HfSSe (P3m1), +4.5% uniaxial strain along [0001] by PBE+D3(BJ) => lattice constant a 3.650 Å, lattice constant c 6.192 Å, density 6.729 g/cm³, mean distance to the nearest neighbour 2.582 Å, shortest distance from Hf to its first shell of neighbours 2.536 Å, longest distance from Hf to its first shell of neighbours 2.672 Å
Sc₂MgO₄ (I4/mmm) by DFT (r2SCAN) => calculated band gap 2.89 eV
Ge₂ZrNbO₆ (P4/mmm) by DFT (LDA) => formation energy -2.23 eV per atom
Sn₂Pb₂Cu (Ccc2), at the lattice parameters of AuPb₂Sn₂ by DFT (r2SCAN) => mean distance to the nearest neighbour 2.882 Å, mean distance from the Cu site to its 8 nearest neighbours 2.896 Å
CoMgO₂ (Pmc2₁), ε_biax = -0.75% in the (001) plane by DFT (PBEsol) => largest spin moment on one atom 2.276 μB, energy relative to the unstrained cell 0.787 meV/atom, mean in-plane stress, positive in tension -1.325 GPa
TiO₂ (P3₁21) by DFT (PBEsol) => lattice constant a 5.712 Å, lattice constant c 6.273 Å, density 2.245 g/cm³, mean distance to the nearest neighbour 1.808 Å, shortest distance from Ti to its first shell of neighbours 1.808 Å, longest distance from Ti to its first shell of neighbours 1.808 Å; vs experimental value: TiO2 (tetragonal): density 4.23 g/cm³ (298 K)
Al2PbSnO6 (P4/mmm) by DFT (r2SCAN) => density 5.761 g/cm³, mean distance to the nearest neighbour 2.173 Å, lattice constant a 4.086 Å, lattice constant c 8.215 Å, mean distance from the Al site to its 12 nearest neighbours 2.896 Å
GeSi₂N₄ (Pm), ε_[100] = +1.5%, uniaxial by HSE06@PBE => calculated band gap 5.19 eV